First-principles data

- clean Cu(111) vs. amorphous SiO₂ with 4.1 OH/nm², initial uptake of (cyclopentadienyl)tris(dimethylamido)hafnium after the inhibitor benzotriazole (100 Pa; a layer with a one-molecule gap in each cell wherever it stays), precursor at 10 Pa: transition-state theory on optB88-vdW//r2SCAN+rVV10 (no better than guessing on published processes) (remark: r2SCAN+rVV10 missed its lab check on sticking probabilities; first steps on ideal surfaces, not a film's selectivity; one patch of a glass that a learned potential made; the slab has a lower form; this approach missed its lab check on selectivity; uptake on Cu(111) is rough; uptake on SiO2 is rough) log10(R_Cu(111)/R_SiO₂) for uptake at 150 °C -21.0, log10(R_Cu(111)/R_SiO₂) for uptake at 250 °C -18.3, log10(R_Cu(111)/R_SiO₂) for uptake at 350 °C -16.0